Relaxed structures from a DFT study of interstitial C near the interface of SiO2 on 4H-SiC(11-20)

They can include metastable forms and reference structures, such as a clean host or a free molecule. Learned potentials proposed many of the starting structures, and made any amorphous part.

A periodic cell (C81H4O57Si106, charge -2), relaxed in HSE06:
248
Lattice="10.6618 0 0 0 10.0772 0 0.455 0.5969 26.1351" pbc="T T T"
C 2.745 1.996 0.572
Si 6.301 7.628 0.64
Si 2.753 0.071 0.681
Si 6.445 2.297 0.711
Si 0.914 2.563 0.744
C 6.308 4.328 0.678
Si 4.579 5.066 0.725
C 4.531 6.977 0.679
C 6.323 9.563 0.746
C 0.902 4.448 0.826
Si 9.873 5.223 0.824
C 10.025 7.1 0.785
C 1.037 9.419 0.813
Si 8.09 0.096 0.923
Si 1.135 7.568 0.935
C 8.133 1.862 0.967
Si 3.665 2.569 2.191
Si 7.207 5.059 2.236
C 7.22 6.998 2.208
Si 0.094 0.064 2.296
C 0.121 1.948 2.31
C 5.405 1.925 2.279
Si 9.001 2.586 2.3
C 3.672 4.455 2.263
C 8.999 4.506 2.328
Si 1.894 5.063 2.312
Si 3.697 7.615 2.272
Si 9.022 7.634 2.285
C 3.635 9.519 2.256
Si 5.421 10.128 2.282
C 1.963 6.935 2.412
C 9.019 9.486 2.376
Si 8.112 0.094 3.843
C 2.78 1.965 3.78
Si 1.007 2.578 3.822
Si 6.332 2.572 3.787
C 6.33 4.469 3.805
Si 4.562 5.098 3.793
Si 9.888 5.106 3.843
C 4.591 7 3.805
C 9.903 6.995 3.84
Si 6.364 7.624 3.779
C 1.013 9.509 3.831
C 6.337 9.509 3.824
Si 2.778 10.15 3.796
C 8.117 1.984 3.888
C 1.003 4.461 3.853
Si 1.016 7.62 3.86
Si 3.676 2.591 5.315
C 3.677 4.484 5.346
Si 7.231 5.11 5.332
C 7.241 7.005 5.337
Si 3.687 7.634 5.332
C 3.675 9.522 5.342
Si 5.452 10.152 5.34
C 0.115 1.967 5.372
C 5.448 1.97 5.353
Si 8.999 2.598 5.383
C 9.007 4.485 5.383
Si 1.901 5.11 5.361
C 1.911 7.005 5.387
Si 9.013 7.637 5.353
C 9.003 9.524 5.381
Si 0.115 10.153 5.355
C 2.785 1.98 6.869
C 8.112 1.98 6.924
Si 1.009 2.602 6.89
Si 6.338 2.602 6.88
C 1.015 4.491 6.906
C 6.344 4.492 6.884
Si 4.571 5.122 6.871
Si 9.901 5.127 6.892
C 4.577 7.017 6.873
C 9.908 7.02 6.897
Si 1.02 7.644 6.898
Si 6.352 7.642 6.863
C 1.012 9.532 6.897
C 6.341 9.531 6.887
Si 2.787 10.162 6.869
Si 8.117 10.165 6.895
C 5.447 1.989 8.428
C 10.779 1.991 8.441
Si 3.672 2.611 8.399
Si 9.003 2.615 8.433
C 3.685 4.5 8.42
C 9.015 4.504 8.43
Si 1.91 5.132 8.427
Si 7.24 5.133 8.41
C 1.915 7.027 8.433
C 7.245 7.027 8.408
Si 3.69 7.65 8.399
Si 9.02 7.654 8.418
C 3.676 9.539 8.413
C 9.008 9.541 8.431
Si 5.451 10.171 8.41
Si 10.782 10.174 8.422
C 2.779 1.993 9.934
Si 4.58 5.138 9.948
Si 9.912 5.144 9.948
C 4.588 7.032 9.928
Si 6.362 7.662 9.934
C 6.339 9.552 9.95
Si 2.784 10.177 9.941
C 8.109 1.999 9.969
Si 1.006 2.624 9.971
Si 6.336 2.622 9.96
C 1.025 4.512 9.972
C 6.355 4.511 9.956
C 9.92 7.037 9.953
Si 1.029 7.663 9.957
C 1.008 9.555 9.961
Si 8.115 10.182 9.951
C 5.436 2.011 11.505
C 10.765 2.023 11.529
Si 3.663 2.625 11.457
Si 8.995 2.634 11.49
C 3.694 4.508 11.49
C 9.031 4.522 11.482
Si 1.929 5.154 11.5
Si 7.253 5.151 11.482
C 1.929 7.047 11.487
C 7.278 7.048 11.465
Si 3.702 7.656 11.451
Si 9.048 7.678 11.483
C 3.672 9.547 11.48
C 9.001 9.565 11.483
Si 5.435 10.196 11.472
Si 10.776 10.201 11.491
C 2.732 1.991 12.938
C 4.646 6.988 12.925
C 8.072 1.998 13.016
C 6.375 4.526 13.036
Si 4.594 5.111 13.037
Si 9.951 5.183 12.989
C 9.955 7.065 13.024
Si 1.075 7.696 13.034
Si 6.379 7.692 12.972
C 0.996 9.571 13.019
C 6.297 9.584 13
Si 2.759 10.189 13.006
Si 8.074 10.179 13.007
Si 6.321 2.644 13.055
Si 1.014 2.678 13.065
C 1.083 4.576 13.073
Si 8.975 2.692 14.449
Si 3.858 7.649 14.42
Si 3.564 2.566 14.463
C 9.034 4.572 14.489
Si 7.286 5.263 14.509
C 7.259 7.126 14.517
Si 9.019 7.659 14.542
C 3.707 9.491 14.498
C 8.983 9.514 14.48
Si 10.688 10.186 14.503
C 5.349 2.015 14.58
C 10.719 2.004 14.57
C 3.727 4.463 14.631
Si 1.996 5.292 14.625
C 2.076 7.176 14.56
Si 5.432 10.198 14.575
H 8.503 9.895 15.388
H 2.878 2.042 15.658
O 0.958 5.041 15.844
O 4.767 7.254 15.75
O 3.058 9.452 15.807
O 6.201 9.461 15.816
O 0.358 2.423 15.932
O 5.479 2.651 15.878
O 6.445 4.968 15.866
Si 10.011 5.275 15.93
O 9.691 6.882 15.864
O 0.561 9.459 15.854
O 8.48 2.287 15.967
Si 6.297 7.821 15.984
Si 1.774 8.397 15.982
Si 5.007 4.242 16.053
Si 9.726 2.757 16.93
O 9.608 4.373 17.214
O 6.949 7.584 17.443
O 1.603 7.658 17.386
O 4.447 4.601 17.493
O 9.839 1.98 18.288
Si 7.077 8.364 18.882
Si 1.637 7.903 18.988
O 8.532 9.089 18.963
O 5.72 9.253 18.981
Si 4.699 4.392 19.101
O 3.215 8.156 19.244
O 4.251 2.874 19.365
O 0.525 9.027 19.357
O 6.199 4.638 19.517
O 3.614 0.464 19.633
O 7.817 2.838 19.679
Si 9.312 2.292 19.81
O 3.65 5.372 19.837
O 1.319 6.571 19.846
Si 4.34 9.152 19.828
Si 9.747 9.405 20.026
O 6.996 7.48 20.188
Si 3.436 1.883 20.301
O 1.869 2.202 20.255
O 9.587 0.857 20.487
O 10.304 3.372 20.483
Si 7.142 3.903 20.793
Si 2.424 5.81 20.773
O 7.844 5.347 21.194
Si 1.017 3.117 21.259
O 9.658 8.627 21.431
O 4.587 8.78 21.385
O 1.735 4.545 21.473
Si 7.074 6.67 21.569
O 5.764 3.581 21.689
O 3.894 1.844 21.846
O 8.169 3.185 21.999
O 2.955 6.783 21.955
O 5.566 6.473 22.128
Si 4.349 7.494 22.353
O 0.956 2.37 22.713
Si 5.147 2.47 22.65
O 7.856 7.447 22.741
Si 8.932 8.625 22.878
O 6.206 1.334 23.012
O 8.153 9.951 23.313
Si 8.609 3.695 23.434
O 10.165 4.182 23.631
O 4.329 7.94 23.903
O 7.618 4.869 24.05
O 10.076 8.304 23.998
Si 7.404 1.098 24.092
O 4.612 3.013 24.079
Si 0.786 3.285 24.053
O 8.457 2.316 24.266
O 2.225 4.026 24.296
Si 3.582 3.644 25.125
H 5.429 1.105 25.447
Si 7.763 5.694 25.444
Si 3.916 8.257 25.418
O 0.59 2.618 25.525
O 7.431 7.326 25.528
Si 10.244 8.901 25.485
O 4.196 5.078 25.585
O 0.894 9.909 25.619
O 3.842 9.893 25.557
O 9.347 5.509 25.725
O 2.426 7.665 25.738
O 9.051 9.937 25.735
C 6.462 1.163 25.761
H 1.87 5.443 26.084

A periodic cell (C81H4O57Si106, charge -3, net moment 1 μB), relaxed in HSE06:
248
Lattice="10.6618 0 0 0 10.0772 0 0.455 0.5969 26.1351" pbc="T T T"
Si 6.272 7.687 0.426
C 2.751 2.046 0.615
Si 2.756 0.131 0.677
Si 4.579 5.133 0.725
C 4.517 7.019 0.666
Si 0.934 2.6 0.788
Si 6.385 2.593 0.838
C 0.911 4.491 0.836
C 6.327 4.476 0.803
Si 9.882 5.268 0.817
C 10.034 7.146 0.771
C 1.038 9.475 0.802
C 6.338 9.573 0.801
Si 8.046 0.211 0.863
C 8.061 1.987 0.932
Si 1.15 7.625 0.913
Si 5.422 0.134 2.227
Si 3.662 2.639 2.217
C 7.245 7.057 2.178
Si 3.718 7.675 2.248
C 3.638 9.582 2.245
Si 0.081 0.123 2.275
C 0.101 2.006 2.328
C 5.39 2.018 2.348
Si 8.977 2.657 2.278
C 3.667 4.52 2.267
C 9.009 4.568 2.333
Si 1.898 5.128 2.315
Si 7.234 5.185 2.28
Si 9.005 7.708 2.255
C 9.003 9.576 2.333
C 1.971 6.998 2.404
Si 6.381 7.698 3.717
Si 2.778 0.133 3.779
Si 8.109 0.162 3.813
C 2.766 2.026 3.795
Si 0.995 2.64 3.828
Si 6.331 2.65 3.818
C 6.339 4.544 3.832
Si 4.573 5.167 3.787
Si 9.894 5.177 3.835
C 4.604 7.068 3.792
C 9.909 7.069 3.826
Si 1.02 7.683 3.843
C 1.012 9.571 3.819
C 6.338 9.586 3.792
C 8.114 2.051 3.887
C 1.005 4.524 3.86
Si 0.117 0.135 5.34
Si 5.458 0.137 5.315
Si 3.676 2.652 5.315
C 3.682 4.545 5.347
Si 7.236 5.183 5.335
C 7.245 7.077 5.321
Si 3.699 7.695 5.312
Si 9.016 7.701 5.333
C 3.68 9.583 5.333
C 0.113 2.027 5.383
C 5.446 2.031 5.375
Si 9 2.662 5.375
C 9.011 4.55 5.384
Si 1.908 5.172 5.356
C 1.921 7.067 5.379
C 9.005 9.588 5.366
Si 6.36 7.701 6.843
C 2.788 2.036 6.875
C 8.116 2.038 6.924
Si 1.012 2.658 6.888
Si 6.342 2.66 6.884
C 1.021 4.548 6.907
C 6.351 4.551 6.892
Si 4.578 5.179 6.864
Si 9.907 5.185 6.885
C 4.585 7.074 6.865
C 9.914 7.079 6.889
Si 1.028 7.7 6.884
C 1.018 9.588 6.89
C 6.346 9.589 6.876
Si 2.793 10.218 6.857
Si 8.122 10.222 6.878
C 5.453 2.041 8.435
C 10.785 2.042 8.445
Si 3.679 2.662 8.396
Si 9.009 2.667 8.428
C 3.692 4.552 8.42
C 9.022 4.556 8.43
Si 1.917 5.184 8.42
Si 7.247 5.186 8.407
C 1.923 7.079 8.426
C 7.253 7.08 8.4
Si 3.699 7.701 8.386
Si 9.027 7.706 8.405
C 3.684 9.59 8.408
C 9.014 9.593 8.424
Si 5.459 10.223 8.398
Si 10.789 10.225 8.412
C 2.787 2.039 9.936
Si 4.589 5.184 9.943
Si 9.92 5.19 9.943
C 4.597 7.078 9.921
C 9.928 7.084 9.948
Si 1.038 7.709 9.946
Si 6.371 7.707 9.923
C 6.348 9.597 9.944
Si 2.793 10.222 9.933
Si 8.124 10.227 9.942
C 8.118 2.045 9.971
Si 1.014 2.669 9.969
Si 6.344 2.668 9.96
C 1.034 4.558 9.971
C 6.364 4.557 9.958
C 1.016 9.601 9.958
Si 3.712 7.696 11.441
C 5.446 2.051 11.507
C 10.775 2.064 11.533
Si 3.672 2.664 11.455
Si 9.005 2.675 11.49
C 3.704 4.547 11.49
C 9.041 4.563 11.482
Si 1.938 5.194 11.495
Si 7.263 5.192 11.478
C 1.938 7.087 11.479
C 7.288 7.088 11.459
Si 9.058 7.719 11.475
C 3.682 9.587 11.476
C 9.011 9.605 11.48
Si 5.446 10.236 11.467
Si 10.786 10.241 11.487
C 2.742 2.026 12.939
C 4.659 7.022 12.915
C 8.086 2.034 13.022
C 6.387 4.559 13.035
Si 4.606 5.144 13.034
Si 9.961 5.218 12.987
C 9.965 7.1 13.02
Si 1.084 7.73 13.023
Si 6.392 7.726 12.963
C 1.006 9.606 13.019
C 6.309 9.617 12.998
Si 2.77 10.223 13.001
Si 8.087 10.214 13.004
Si 1.024 2.711 13.068
Si 6.334 2.676 13.054
C 1.093 4.61 13.07
Si 3.869 7.678 14.407
Si 3.578 2.595 14.461
Si 8.989 2.721 14.459
C 9.045 4.602 14.49
Si 7.295 5.292 14.507
C 2.089 7.202 14.54
C 7.269 7.154 14.51
Si 9.029 7.689 14.539
C 3.718 9.519 14.493
C 8.994 9.545 14.481
Si 10.702 10.211 14.509
C 5.363 2.039 14.578
C 10.734 2.032 14.581
C 3.741 4.492 14.634
Si 2.008 5.32 14.617
Si 5.446 10.221 14.575
H 8.512 9.924 15.388
H 2.897 2.071 15.659
O 4.773 7.275 15.739
O 0.969 5.068 15.836
O 3.066 9.474 15.801
O 6.208 9.477 15.819
O 0.373 2.447 15.947
O 5.501 2.672 15.874
O 6.454 4.996 15.864
Si 10.023 5.301 15.929
O 9.701 6.909 15.861
O 0.572 9.466 15.856
O 8.498 2.318 15.981
Si 6.305 7.835 15.98
Si 1.791 8.406 15.967
Si 5.022 4.259 16.059
Si 9.743 2.783 16.951
O 9.628 4.402 17.219
O 1.648 7.611 17.343
O 6.957 7.556 17.428
O 4.471 4.577 17.51
O 9.862 2.005 18.306
Si 7.122 8.255 18.907
Si 1.708 7.811 18.951
O 8.587 8.958 18.974
O 5.79 9.178 19.039
Si 4.688 4.275 19.113
O 3.291 8.047 19.189
O 4.109 2.793 19.312
O 0.602 8.94 19.31
O 6.191 4.398 19.548
O 3.605 10.442 19.564
O 7.808 2.629 19.765
O 1.379 6.483 19.809
Si 4.367 9.075 19.814
Si 9.332 2.179 19.851
O 3.705 5.301 19.873
Si 9.828 9.275 20.009
O 1.775 2.078 20.243
O 7.054 7.287 20.154
Si 3.348 1.766 20.259
O 9.678 0.729 20.452
O 10.25 3.271 20.604
Si 2.456 5.725 20.779
Si 7.092 3.669 20.879
Si 1.01 3.022 21.302
O 7.774 5.12 21.252
O 1.741 4.455 21.445
O 9.787 8.46 21.387
O 4.578 8.71 21.368
Si 7.104 6.507 21.57
O 5.686 3.332 21.706
O 3.766 1.696 21.804
O 2.975 6.703 21.96
O 8.063 2.951 22.117
O 5.595 6.438 22.158
Si 4.359 7.446 22.369
Si 5.013 2.248 22.673
O 8.003 7.232 22.689
O 1.025 2.309 22.765
Si 9.002 8.478 22.811
O 5.943 1.007 23.045
O 8.144 9.805 23.031
Si 8.406 3.36 23.613
O 9.979 3.791 23.788
O 4.304 7.951 23.885
Si 7.192 0.617 24.024
O 4.452 2.903 24.035
O 10.1 8.315 23.997
Si 0.758 3.16 24.136
O 7.546 4.641 24.204
O 7.999 1.992 24.39
O 2.147 4.021 24.368
Si 3.564 3.638 25.143
Si 3.963 8.352 25.407
Si 7.794 5.619 25.488
O 7.478 7.218 25.466
Si 10.254 8.945 25.479
C 6.535 9.809 25.492
O 3.827 9.99 25.53
O 0.631 2.521 25.621
O 4.261 5.047 25.57
O 0.922 9.929 25.596
O 9.4 5.48 25.702
O 2.461 7.741 25.729
O 9.099 10.023 25.716
H 6.029 2.721 25.835
H 1.883 5.479 26.093

A periodic cell (C80H4O57Si106), relaxed in r2SCAN:
247
Lattice="10.6618 0 0 0 10.0772 0 0.455 0.5969 26.1351" pbc="T T T"
C 2.77 2.022 0.576
Si 2.777 0.102 0.655
Si 0.945 2.586 0.747
Si 4.545 5.122 0.729
C 4.522 7.005 0.678
C 10.023 7.152 0.744
Si 6.302 7.595 0.671
Si 8.019 0.129 0.789
C 0.909 4.477 0.785
C 6.327 4.505 0.753
Si 9.887 5.276 0.795
C 1.052 9.466 0.774
C 6.302 9.469 0.756
C 8.072 1.937 0.899
Si 1.14 7.617 0.897
Si 6.535 2.703 1.017
C 5.392 1.976 2.242
Si 3.639 2.617 2.194
C 7.237 7.046 2.226
C 3.634 9.561 2.24
Si 0.084 0.105 2.255
Si 5.416 0.071 2.25
C 0.114 1.991 2.286
Si 9.012 2.644 2.27
C 3.662 4.495 2.251
C 9.01 4.555 2.301
Si 1.883 5.108 2.298
Si 7.243 5.169 2.308
Si 3.687 7.654 2.272
Si 9.027 7.7 2.258
C 8.981 9.563 2.28
C 1.951 6.979 2.382
Si 2.764 0.11 3.785
Si 8.11 0.132 3.808
C 2.772 2.003 3.765
C 8.122 2.026 3.845
Si 0.996 2.621 3.818
Si 6.344 2.624 3.825
C 0.999 4.504 3.834
C 6.329 4.514 3.811
Si 4.554 5.143 3.796
Si 9.89 5.155 3.835
C 4.586 7.043 3.795
C 9.893 7.048 3.812
Si 1.008 7.663 3.845
Si 6.356 7.677 3.787
C 0.995 9.552 3.797
C 6.329 9.564 3.796
C 5.436 2.006 5.341
Si 3.661 2.632 5.315
C 3.669 4.521 5.335
C 7.232 7.049 5.331
Si 3.676 7.672 5.332
Si 9.005 7.678 5.344
C 3.662 9.561 5.325
C 8.993 9.565 5.347
Si 0.108 10.19 5.342
Si 5.44 10.187 5.333
C 0.11 2.006 5.356
Si 8.998 2.638 5.37
C 9.001 4.526 5.365
Si 1.892 5.15 5.357
Si 7.226 5.155 5.351
C 1.9 7.045 5.369
C 2.776 2.014 6.859
C 8.104 2.016 6.899
Si 1 2.637 6.888
Si 6.331 2.639 6.885
C 1.005 4.526 6.894
C 6.334 4.527 6.883
Si 4.559 5.158 6.874
Si 9.892 5.163 6.89
C 4.565 7.052 6.865
C 9.895 7.056 6.882
Si 1.009 7.678 6.893
Si 6.339 7.679 6.867
C 1 9.566 6.88
C 6.33 9.567 6.872
Si 2.776 10.196 6.866
Si 8.107 10.199 6.881
C 5.437 2.019 8.419
C 10.769 2.021 8.431
Si 3.661 2.641 8.399
Si 8.993 2.646 8.427
C 3.672 4.53 8.412
C 9.003 4.534 8.421
Si 1.897 5.163 8.426
Si 7.228 5.164 8.417
C 1.901 7.058 8.423
C 7.231 7.058 8.403
Si 3.675 7.681 8.399
Si 9.007 7.685 8.415
C 3.664 9.569 8.405
C 8.995 9.572 8.416
Si 5.439 10.201 8.409
Si 10.77 10.204 8.418
C 2.768 2.018 9.928
Si 4.566 5.164 9.948
Si 9.898 5.17 9.949
C 4.572 7.058 9.924
C 9.904 7.064 9.948
Si 6.347 7.688 9.937
C 6.326 9.577 9.946
Si 2.771 10.203 9.942
Si 8.103 10.207 9.948
C 8.099 2.025 9.959
Si 0.995 2.65 9.971
Si 6.324 2.648 9.963
C 1.011 4.537 9.967
C 6.341 4.536 9.957
Si 1.013 7.69 9.955
C 0.994 9.581 9.957
C 5.423 2.032 11.505
C 10.753 2.045 11.529
Si 3.649 2.645 11.457
Si 8.983 2.656 11.488
C 3.677 4.527 11.484
C 9.015 4.544 11.482
Si 1.911 5.176 11.501
Si 7.238 5.173 11.488
C 1.911 7.068 11.484
C 7.261 7.069 11.465
Si 3.685 7.678 11.451
Si 9.032 7.7 11.485
C 3.658 9.568 11.479
C 8.988 9.586 11.482
Si 5.422 10.217 11.479
Si 10.762 10.223 11.497
C 2.717 2.005 12.937
C 4.63 7.005 12.924
C 8.059 2.016 13.014
C 6.358 4.542 13.044
Si 4.577 5.129 13.028
Si 9.931 5.202 12.995
C 9.935 7.084 13.029
Si 1.054 7.713 13.034
Si 6.364 7.709 12.973
C 0.98 9.588 13.03
C 6.285 9.6 13.009
Si 2.744 10.203 13.009
Si 8.062 10.197 13.012
Si 1 2.695 13.072
Si 6.309 2.66 13.06
C 1.062 4.592 13.074
Si 8.954 2.706 14.449
Si 3.838 7.656 14.419
Si 3.544 2.569 14.463
C 9.017 4.586 14.502
Si 7.266 5.275 14.522
C 7.242 7.136 14.521
C 3.701 9.498 14.497
C 8.967 9.531 14.492
Si 10.676 10.193 14.526
C 5.332 2.018 14.586
C 10.7 2.011 14.58
C 3.703 4.472 14.613
Si 1.972 5.301 14.626
C 2.056 7.183 14.556
Si 9.001 7.677 14.552
Si 5.425 10.203 14.593
H 8.482 9.911 15.398
H 2.85 2.054 15.658
O 4.74 7.245 15.757
O 3.043 9.46 15.825
O 6.178 9.456 15.849
O 5.452 2.671 15.901
O 0.941 5.043 15.857
O 6.415 4.987 15.888
Si 9.994 5.291 15.941
O 9.676 6.901 15.882
O 0.542 9.452 15.883
O 8.438 2.306 15.969
O 0.334 2.425 15.972
Si 4.966 4.263 16.012
Si 6.274 7.811 15.98
Si 1.765 8.392 15.976
Si 9.683 2.776 16.928
O 9.582 4.39 17.238
O 4.325 4.609 17.44
O 6.926 7.519 17.439
O 1.647 7.607 17.373
O 9.731 1.992 18.298
Si 7.152 8.24 18.881
O 8.606 8.975 18.92
Si 4.539 4.375 19.016
Si 1.712 7.91 18.954
O 5.838 9.175 19.108
O 3.301 8.113 19.22
O 0.643 9.107 19.255
O 4.22 2.843 19.363
O 6.069 4.646 19.43
O 3.669 10.499 19.685
Si 9.27 2.224 19.829
O 7.736 2.732 19.84
O 3.558 5.321 19.848
O 1.321 6.652 19.904
Si 4.404 9.102 19.855
Si 9.844 9.34 19.928
O 7.173 7.238 20.13
O 1.814 2.2 20.215
Si 3.379 1.85 20.287
O 9.568 0.769 20.457
O 10.203 3.32 20.555
Si 6.906 3.896 20.607
Si 2.373 5.812 20.816
Si 0.968 3.096 21.253
O 7.79 5.057 21.322
O 9.865 8.462 21.288
O 4.624 8.719 21.414
O 1.626 4.553 21.485
Si 7.167 6.531 21.571
O 5.816 3.426 21.718
O 3.778 1.871 21.861
O 3.016 6.698 22.012
O 5.654 6.425 22.142
O 8.322 2.635 22.33
Si 4.411 7.434 22.38
O 0.944 2.328 22.701
Si 5.089 2.339 22.656
O 8.029 7.341 22.672
Si 9.117 8.532 22.711
O 6.133 1.11 22.859
O 8.401 9.975 22.883
Si 7.711 1.304 23.129
Si 8.544 3.506 23.744
O 10.089 3.97 23.824
O 4.411 7.914 23.918
O 10.142 8.318 23.945
O 4.692 2.878 24.128
Si 0.835 3.181 24.081
O 7.582 4.777 24.129
O 2.279 3.94 24.265
O 7.976 2.134 24.529
Si 3.641 3.602 25.127
Si 7.772 5.75 25.45
Si 3.952 8.306 25.405
Si 10.246 8.947 25.436
O 4.285 5.043 25.545
O 7.42 7.365 25.488
O 3.928 9.956 25.53
O 0.648 2.535 25.556
O 0.9 9.948 25.564
O 9.035 9.988 25.612
O 9.355 5.563 25.687
O 2.45 7.728 25.7
H 1.888 5.47 26.046
H 6.262 10.47 25.998
